compound  symmetry  case  method  remark  result
baddeleyite-type HfO2  -  H_i, charge +1, atom: O with 1 H at 0.98 Å and 3 Hf at 2.18 to 2.28 Å, 1.0 Å from the defect  PBEsol ΔSCF on r²SCAN geometries  such values missed their lab check; r2SCAN's shift here is over 25% off that measured for like bonds  O 1s core-level shift relative to the same site in the perfect crystal 2.35 eV; ΔEB(O 1s) relative to the perfect-crystal O site average 2.11 eV
near-interface Si DB (three Si back bonds) with extra F in HfO2/Si(001)  -  at a depth of 0.6 Å in Si, measured from interface 1 between its upper (001) face and HfO2  HISS  one site in one model; the site was built around H, so may be tight; a lower structure may be missing; not checked against measurements  energy required to remove the F atom to a free neutral atom at fixed defect charge 0 5.44 eV; energy required to remove F as a free atom with EF at the center of the Si bandgap 5.44 eV; energy gained on binding a free fluorine atom when the Fermi level lies at the conduction band minimum of silicon 5.22 eV
Si  Fd-3m  (111) cleavage through a layer of interstitial N, N coverage 1.95 atoms nm⁻² or 1 per 4 primitive 1×1 cells, no net cell charge, cleavage through a 2.36 Å interlayer gap  r2SCAN meta-GGA  -  unrelaxed E_sep (opening δ = 0.25 Å) 0.316 J m⁻²; unrelaxed E_sep (opening δ = 0.45 Å) 0.781 J m⁻²; unrelaxed E_sep (opening δ = 0.65 Å) 1.262 J m⁻²; unrelaxed E_sep (opening δ = 0.9 Å) 1.793 J m⁻²; unrelaxed E_sep (opening δ = 1.4 Å) 2.561 J m⁻²; unrelaxed E_sep (opening δ = 2.2 Å) 3.013 J m⁻²
amorphous Al2O3 with 7.2 OH per 100 Å² of surface  -  inhibitor layer of 1,3-dimethylimidazol-2-ylidene (bound by IMe → IMe*), 1.11 nm² of surface per supercell  rev-vdW-DF2//r²SCAN+rVV10  r2SCAN+rVV10 missed its lab check on layers' densities and losses; one more molecule would fit; one patch of a glass that a learned potential made; the slab has a lower form  reaction energy per newly adsorbed molecule as the surface density rises from 0 to 0.9 molecules/nm² -1.80 eV; reaction energy per newly adsorbed molecule as the surface density rises from 0.9 to 1.8 molecules/nm² -0.63 eV
a-In–Ga–Zn–O with cation ratio In:Ga:Zn = 5:1:6  -  O atom (bonded to 1 Ga and 3 Zn; 2.75 Å from the defect) at an O vacancy holding one H (charge +1; as H on metal; the missing O was bonded to 1 In, 1 Ga and 1 Zn; nearest metals Ga at 1.8 Å, Zn at 2.0 Å, In at 2.5 Å, Zn at 3.3 Å and In at 3.8 Å)  HSE06 on r²SCAN geometries  such values missed their lab check; a learned potential made the glass  ¹⁷O quadrupole coupling constant (C_Q) -3.49 MHz
clean Ru(0001) surface  -  reaction C3H7ClSi* → C3H7* + ClSi* at a full inhibitor layer of trichloro(propyl)silane (bound by Si(nPr)Cl3 → SiC3H7Cl* + 2 Cl*; 1.3 per nm²), 1.57 nm² of surface per supercell  transition-state theory on optB88-vdW//r²SCAN+rVV10  r2SCAN+rVV10 missed its lab check on layers' densities and losses; a higher saddle may lie on the way; an unconfirmed saddle; the product can fall back, so it assumes a further step that takes 1 s; the products may lie far above their lowest places; with estimated vibrations  log10 of the net turnover frequency in s⁻¹ at 150 °C, neglecting competing reactions -3.7; log10 of the net turnover frequency in s⁻¹ at 250 °C, neglecting competing reactions -3.0; log10 of the net turnover frequency in s⁻¹ at 350 °C, neglecting competing reactions -2.5; log10 of the net turnover frequency in s⁻¹ at 450 °C, neglecting competing reactions -2.2
ZrSi2  Cmcm  H diffusing interstitially  RPBE on rescaled r²SCAN geometries  not checked against measurements  migration energy Em within the (010) plane excluding ZPE 0.29 eV; diffusion barrier in the (010) plane with r2SCAN zero-point correction 0.24 eV
4H-SiC  P63mc  interstitial O next to interstitial O, 4H polytype, charge -1, spin 1/2, about C1 symmetry, nucleus: C with 4 Si at 1.87 to 1.92 Å, 4.56 Å from the atom with the most spin  PBEsol on HSE06 geometries  this charge is never the stable one  ¹³C isotropic hyperfine parameter a_iso 18.8 MHz; dipolar ¹³C hyperfine coupling constant T (A∥ = a_iso + 2T) 7.03 MHz; Voronoi spin population of the atom 0.067 electrons
clean RuAl(110) surface after uptake of 16.0 N atoms/nm²  -  periodic surface cell, 1.00 nm² in area  r²SCAN+rVV10  a rebuilt layer, which a real surface needn't reach; r2SCAN+rVV10's magnetism here may be an artefact  mean Bader charge (added N bonded to 3 Al and 2 Ru, with at least one of those over 0.6 Å above it) -2.05 e; mean N-Al bond length (added N bonded to 3 Al and 2 Ru, with at least one of those over 0.6 Å above it) 1.905 Å; mean N-Ru bond length (added N bonded to 3 Al and 2 Ru, with at least one of those over 0.6 Å above it) 2.177 Å
amorphous InGaZnO4 with 6.9 OH per nm²  -  surface Zn atom (bonded to 3 O, and to S of the adsorbate; 3.3 Å below the adsorbate-free surface's top heavy atom) beside reacted H2S (split into SH (on Zn) and H (on O)), coverage 0.86 per nm²  HSE06 ΔSCF on r²SCAN+rVV10 geometries  its lab check passed, but had no case like this; one small patch, and a learned potential made the glass; the surface is metastable, as it has a lower form; its calibration, in a metal, may not carry over; other products may be lower  Zn 2p3/2 core-level binding energy (CLBE, from the surface's pre-adsorption vacuum level, aligned to one measured peak) 1026.02 eV
a-In–Ga–Zn–O with cation ratio In:Ga:Zn = 5:1:3  -  hydroxyl's O at an O vacancy holding two H (charge +2)  LAK ΔSCF on r²SCAN geometries  a learned potential made the glass; without the cell's charged background, about 0.2 eV higher per unit of positive charge; some sites include a lasting rearrangement of the glass  O 1s XPS binding-energy shift from the element's mean in the defect-free film (4-site average) 1.57 eV; lowest O 1s core-level shift among 4 sites, relative to the mean O 1s binding energy of the defect-free film 1.10 eV; O 1s core-level shift (CLS) from the mean O 1s BE of the defect-free film, maximum across 4 sites 1.81 eV
SiF2CH3* → SiFCH3* + F* on the Si-terminated NiSi2(111) surface  -  -  harmonic transition-state theory on optB88-vdW//rev-vdW-DF2  the same calculation in rev-vdW-DF2 missed its lab check on barriers  log10 of the rate constant of the forward reaction in s⁻¹ at 200 °C 1.8; log10 of the rate constant of the forward reaction in s⁻¹ at 300 °C 3.6; log10 of the rate constant of the forward reaction in s⁻¹ at 400 °C 4.9; 300 °C reverse rate constant per site at unit coverages, log10(k/s⁻¹) 6.6
Σ9 (111)/(-1-15)[1-10] asymmetric tilt grain boundary in rock-salt ZrN  -  -  r²SCAN + Landauer transport  this method missed its lab check on pure metals' clean boundaries; may not be converged  specific resistance 1.71 fΩ m²; mean reflection coefficient for electrons arriving from the (111) grain 67.1 %; mean reflection coefficient for electrons arriving from the (-1-15) grain 64.6 %; Landauer conductance per unit area 0.3845 ×10¹⁵ S/m²
MoSi2  I4/mmm  substrate-free layer, 0.59 nm thick, parallel to the (101) plane, 6 atomic layers thick, terminated on each side by Si 0.99 Å above the next Mo plane before relaxation, ordered top-side O adsorption at 7.4×10¹⁴ atoms/cm²  RPBE on rescaled r²SCAN geometries  not checked against measurements  [E(slab + n O) − E(slab) − (n/2) E(O2)]/n without ZPE -2.88 eV
CCCC(ad) → 2 C2(ad) on RuSi(110) (CsCl type, Ru/Si-terminated)  -  -  r²SCAN+rVV10//rev-vdW-DF2  not checked against measurements; the surface itself rearranges  reaction energy with each species adsorbed separately 0.39 eV
wurtzite Ga0.75Sc0.25N with Lu on 12.5% of the cation sites  -  stress-free, one quasi-random Ga30Sc12Lu6N48 cell, single domain  DFT-LDA  not checked against measurements  stiffness matrix element C11 271 GPa; stiffness matrix element C12 150 GPa; stiffness matrix element C13 130 GPa; stiffness matrix element C33 194 GPa; stiffness matrix element C44 77 GPa